At the HSE06 ΔSCF on r²SCAN+rVV10 geometries level, a Zr atom (in C9H17N2O3Zr; bonded to 2 N and 5 C, and to 2 O of the surface) of the adsorbed product of the step O-Zr(C5H5)(NMe2)2* + O3 → O-Zr(C5H5)(NMe2)(NMeCH2-OOOH)* (earlier: ZrCp(NMe2)3 binds at O-H and loses NMe2 as HNMe2) on (-111)-oriented monoclinic ZrO2 after surface hydroxylation (4.5 × 10¹⁴ OH/cm² in bridging sites) (θ = 0.75 nm⁻²) (remark: its lab check passed, but had no case like this; the product may have lower forms; less sure for a transition metal in a compound) shows a Zr 3d5/2 relative binding energy (substrate line set to zero) of -0.44 eV.
According to r²SCAN ΔSCF on r²SCAN+rVV10 geometries, a Zr atom (bonded to 4 Cl, and to 2 O of the surface) of intact adsorbed ZrCl4 on bare monoclinic HfO2(001) (coverage 0.95 per nm²) (remark: not checked against measurements; the surface is metastable, as it has a lower form; partly dissociated, with a bond stretched by over 18%; a bond of the surface opens; less sure for a transition metal in a compound) has a Zr 3d5/2 binding energy shift relative to Zr bonded to 4 Cl in gas-phase ZrCl4 of -1.75 eV, an initial-state contribution to the zirconium 3d5/2 chemical shift from zirconium with 4 bonded chlorine neighbours in ZrCl4 vapour of -0.54 eV and a Zr 3d5/2 final-state shift (screening part only) vs. Zr bonded to 4 Cl in ZrCl4(g) of -1.21 eV.